Calculated properties

Crystal & Symmetry & Case & Method & Remark & ν_res, lowest resonant scattering frequency of phonons, sharp or broad, from phase shifts [THz] \\
\hline
zinc-blende GaP & F-43m & Sn on P's site, charge -1 & PBEsol (partly with r2SCAN force constants) + T-matrix & not checked against measurements; the defect's scattering is probably a little low; a charged defect's resonance can depend on the cell's size & 2.0 \\
indium arsenide & - & vacant As lattice site, defect charge of +3 & PBEsol (partly with r2SCAN force constants) + T-matrix & not checked against measurements; the defect's scattering is probably a little low; a charged defect's resonance can depend on the cell's size; the host's gap nearly or wholly closes in this functional; a lower structure may have been missed; this charge state may not be the stable one & 1.4 \\
aluminum nitride & - & interstitial Ti atom, charge state +2, 2 unpaired electrons & PBEsol (partly with r2SCAN force constants) + T-matrix & not checked against measurements; the defect's scattering is probably a little low; a charged defect's resonance can depend on the cell's size; leaves out scattering by the defect's spin or reorientation & 4.2 \\
indium phosphide & - & interstitial C atom, uncharged, 2 unpaired e⁻ & PBEsol (partly with r2SCAN force constants) + T-matrix & not checked against measurements; leaves out scattering by the defect's spin or reorientation & 1.4 \\
silicon & - & C on a lattice site, neutral charge state & HSE06 (partly with r2SCAN force constants) + T-matrix & not checked against measurements & 7.1 \\
wurtzite ZnO & P63mc & N on O's site, charge +1, 2 unpaired electrons & HSE06 (partly with r2SCAN force constants) + T-matrix & not checked against measurements; the defect's scattering is probably a little low; a charged defect's resonance can depend on the cell's size; leaves out scattering by the defect's spin or reorientation; from a small supercell, whose images affect the defect strongly & 1.9 \\
alpha-Ga2O3 & R-3c & P on Ga's site, charge +2 & r2SCAN + T-matrix & not checked against measurements; the defect's scattering is probably a little low; a charged defect's resonance can depend on the cell's size & 3.5 \\
magnesium oxide & - & substitutional Cu impurity at the Mg site, defect charge of -1 & HSE06 (partly with r2SCAN force constants) + T-matrix & not checked against measurements; the defect's scattering is probably a little low; a charged defect's resonance can depend on the cell's size & 3.3 \\
zincblende Ge0.5Si0.5 & F-43m & substitutional Re impurity at the Si site, ordered structure, -1 charge state & r2SCAN + T-matrix & not checked against measurements; the real, disordered material conducts heat much less well & 2.2 \\
gallium nitride & - & substitutional W impurity at the Ga site, defect charge of +3 & r2SCAN + T-matrix & not checked against measurements; the defect's scattering is probably a little low; a charged defect's resonance can depend on the cell's size & 3.8 \\
carbon & Fd-3m & Rh on a lattice site, defect charge of +1 & HSE06 (partly with r2SCAN force constants) + T-matrix & not checked against measurements; from a small supercell, whose images affect the defect strongly & 6.1 \\
3C-silicon carbide & F-43m & substitutional Ir impurity at the C site, defect charge of +1 & r2SCAN + T-matrix & not checked against measurements; the defect's scattering is probably a little low; a charged defect's resonance can depend on the cell's size & 2.9 \\
monoclinic HfO2 & P21/c & Co on Hf's site, charge -2, 3 unpaired electrons & PBEsol (partly with r2SCAN force constants) + T-matrix & not checked against measurements; the defect's scattering is probably a little low; a charged defect's resonance can depend on the cell's size; leaves out scattering by the defect's spin or reorientation; the host's anharmonic force constants fit less well than usual & 4.2 \\